Crystal	Space group	Case	Method	Remark	Result
tetragonal As1 La2 O2	I4/mmm, No. 139	-	LDA	-	near-Fermi-level density of states (DOS, window half-width ≈ 0.2 eV) 0.215 states/eV per atom
hexagonal As2 Lu1 Ta1	P6<sub>3</sub>/mmc, No. 194	-	HISS	-	near-Fermi-level density of states (DOS, window half-width ≈ 0.2 eV) 0.044 states/eV per atom
orthorhombic Sb1 Sc3 Se2	Immm, No. 71	at 0.5 GPa	AM05	-	near-Fermi-level density of states (DOS, window half-width ≈ 0.2 eV) 0.511 states/eV per atom
tetragonal Si2 Ti1 W1	P4mm, No. 99	lattice parameters set to WMoSi<sub>2</sub> values	PBEsol	-	near-Fermi-level density of states (DOS, window half-width ≈ 0.2 eV) 0.491 states/eV per atom; mean Fermi speed 4.882 10⁵ m/s; orientationally averaged unscreened plasma frequency 4.971 eV; intraband plasma energy for polarisation parallel to the basal plane 5.656 eV; c-axis Drude plasma frequency 3.187 eV; mean ρ<sub>0</sub> × λ over crystal directions 10.67 10⁻¹⁶ Ω m²
tetragonal Ca1 Ga1 N1 Si1	P4/nmm, No. 129	-	HSE06	-	near-Fermi-level density of states (DOS, window half-width ≈ 0.2 eV) 0.071 states/eV per atom
tetragonal Ag2 Au1 Ti1	I4/mmm, No. 139	lattice parameters set to ScAuAg<sub>2</sub> values	optB88-vdW	-	near-Fermi-level density of states (DOS, window half-width ≈ 0.2 eV) 1.068 states/eV per atom; mean Fermi speed 2.262 10⁵ m/s; near-E<sub>F</sub> spin polarization 42.32 %; maximum spin magnetic moment on a single atom 0.684 Bohr magnetons
orthorhombic ordered PbGe<sub>0.25</sub>Sn<sub>0.75</sub>	Amm2, No. 38	-	rev-vdW-DF2	-	near-Fermi-level density of states (DOS, window half-width ≈ 0.2 eV) 0.215 states/eV per atom
YCu5Te	P4/mmm	on the lattice of YPd5Te	r2SCAN+SOC	-	near-Fermi-level density of states (DOS, window half-width ≈ 0.2 eV) 0.442 states/eV per atom
cubic Al1 Ni2 Ta1	Fm-3m, No. 225	-	r2SCAN+rVV10	-	near-Fermi-level density of states (DOS, window half-width ≈ 0.2 eV) 0.540 states/eV per atom; mean Fermi speed 3.899 10⁵ m/s
trigonal N1 Zr2	P-31m, No. 162	lattice parameters set to Zr<sub>2</sub>O values	rev-vdW-DF2	-	near-Fermi-level density of states (DOS, window half-width ≈ 0.2 eV) 0.896 states/eV per atom
orthorhombic Al3 Ir2 Rh1	Cmmm, No. 65	(001) in-plane biaxial strain of -1%	HSE06	doubtful: the average over energy may be far from the value at the Fermi level itself, and can even change the other way	near-Fermi-level density of states (DOS, window half-width ≈ 0.2 eV) 0.146 states/eV per atom
BaSrAg4	Immm	on the lattice of BaSrCu4	r2SCAN+rVV10	-	near-Fermi-level density of states (DOS, window half-width ≈ 0.2 eV) 0.418 states/eV per atom
rhombohedral Au1 Pd1	R-3m, No. 166	-	OFR2	-	near-Fermi-level density of states (DOS, window half-width ≈ 0.2 eV) 0.681 states/eV per atom; mean Fermi speed 4.868 10⁵ m/s
rhombohedral Cu1 Te1 Y2	R3m, No. 160	lattice parameters set to Y<sub>2</sub>PdTe values	r²SCAN	-	near-Fermi-level density of states (DOS, window half-width ≈ 0.2 eV) 0.757 states/eV per atom; mean Fermi speed 2.942 10⁵ m/s; orientationally averaged unscreened plasma frequency 3.000 eV; intraband plasma energy for polarisation parallel to the basal plane 2.841 eV; c-axis Drude plasma frequency 3.295 eV; mean ρ<sub>0</sub> × λ over crystal directions 19.49 10⁻¹⁶ Ω m²
VPt5	Cmmm	on the lattice of TiPt5	AM05	-	near-Fermi-level density of states (DOS, window half-width ≈ 0.2 eV) 1.175 states/eV per atom; near-E<sub>F</sub> spin polarization 22.61 %; maximum spin magnetic moment on a single atom 0.696 Bohr magnetons
Ga4AlN2As3	R3m	+1% biaxial strain in the (0001) plane, other dimensions held	optB86b-vdW	-	near-Fermi-level density of states (DOS, window half-width ≈ 0.2 eV) 0.110 states/eV per atom
tetragonal Cu1 Ta1 Ti1	P4/nmm, No. 129	-	r2SCAN+SOC	-	near-Fermi-level density of states (DOS, window half-width ≈ 0.2 eV) 0.923 states/eV per atom
Cu2HfP2	P-3m1	at 8 GPa	r2SCAN-L	-	near-Fermi-level density of states (DOS, window half-width ≈ 0.2 eV) 0.107 states/eV per atom
tetragonal Al4 W3	I4/mmm, No. 139	lattice parameters set to W<sub>3</sub>Si<sub>4</sub> values	TM	-	near-Fermi-level density of states (DOS, window half-width ≈ 0.2 eV) 0.658 states/eV per atom
hexagonal As1 N1 V2	P6<sub>3</sub>/mmc, No. 194	-	HISS+SOC	doubtful: it relaxed to a cell whose proportions differ from the given one's by over 8%	near-Fermi-level density of states (DOS, window half-width ≈ 0.2 eV) 0.400 states/eV per atom
orthorhombic Cr1 Nb5	Cmmm, No. 65	-3.6% (010) biaxial strain, out-of-plane dimension fixed	r²SCAN	doubtful: the average over energy may be far from the value at the Fermi level itself, and can even change the other way	near-Fermi-level density of states (DOS, window half-width ≈ 0.2 eV) 1.172 states/eV per atom
hexagonal Al2 Ga1 Ge1 La2	P-6m2, No. 187	(0001) in-plane biaxial strain of +1%	WC	-	near-Fermi-level density of states (DOS, window half-width ≈ 0.2 eV) 0.454 states/eV per atom; strain energy 2.427 meV per atom; mean in-plane stress σ<sub>∥</sub> (positive = tensile) 1.647 GPa
rhombohedral As1 Ni3 Zn2	R-3m, No. 166	-	optB88-vdW	doubtful: the average over energy may be far from the value at the Fermi level itself, and can even change the other way	near-Fermi-level density of states (DOS, window half-width ≈ 0.2 eV) 0.606 states/eV per atom
CrB-type VB	-	(100) in-plane biaxial strain of -1.2%	LDA	-	near-Fermi-level density of states (DOS, window half-width ≈ 0.2 eV) 0.300 states/eV per atom; mean Fermi speed 4.006 10⁵ m/s
tetragonal Au2 Si2 Y1	I4/mmm, No. 139	-	PBEsol+SOC	-	near-Fermi-level density of states (DOS, window half-width ≈ 0.2 eV) 0.245 states/eV per atom
TaNi6In	P4/mmm	-	r²SCAN	-	near-Fermi-level density of states (DOS, window half-width ≈ 0.2 eV) 0.191 states/eV per atom
hexagonal In2 Ir1 Mg4 Pt1	P-6m2, No. 187	-	HSE06	-	near-Fermi-level density of states (DOS, window half-width ≈ 0.2 eV) 0.453 states/eV per atom
tetragonal Au1 In1 Pd2	P4/mmm, No. 123	-	LDA	-	near-Fermi-level density of states (DOS, window half-width ≈ 0.2 eV) 0.172 states/eV per atom; mean Fermi speed 6.490 10⁵ m/s
tetragonal Nb1 Pd2 Ti3	P4/mmm, No. 123	-	PBEsol+SOC	-	near-Fermi-level density of states (DOS, window half-width ≈ 0.2 eV) 1.236 states/eV per atom
hexagonal C1 Mo2 Zn1	P-6m2, No. 187	-	PBEsol	-	near-Fermi-level density of states (DOS, window half-width ≈ 0.2 eV) 0.416 states/eV per atom; mean Fermi speed 3.135 10⁵ m/s; Hill-averaged shear modulus G<sub>H</sub> 114.4 GPa; Young's modulus (Voigt–Reuss–Hill average) 292.1 GPa; C11 369.2 GPa; C12 196.4 GPa
tetragonal Ni8 Re1	I4/mmm, No. 139	-	PBEsol	-	near-Fermi-level density of states (DOS, window half-width ≈ 0.2 eV) 1.216 states/eV per atom; Hill-averaged shear modulus G<sub>H</sub> 109.6 GPa; Young's modulus (Voigt–Reuss–Hill average) 287.2 GPa; C11 430.6 GPa; C12 117.3 GPa; C13 207.6 GPa
monoclinic Al3 In2 N4 Sb1	Cm, No. 8	-	SCAN	-	near-Fermi-level density of states (DOS, window half-width ≈ 0.2 eV) 0.160 states/eV per atom